Task: estimate the v2-sregTM result for a neutral La-on-Y antisite in Ga₂Pd₅YLa [P4/mmm] (36-atom host supercell).
Answer: density of states within about 0.4 eV of the Fermi energy 0.516 states/eV per atom

Task: estimate the HSE06 hybrid DFT result for the Zn₂Ni₆N (111) surface [Fm3̄m] (film 8.3 angstroms in thickness) (remark: doubtful: it includes the strain energy of another functional's geometry).
Answer: γ_surf 1.87 J/m^2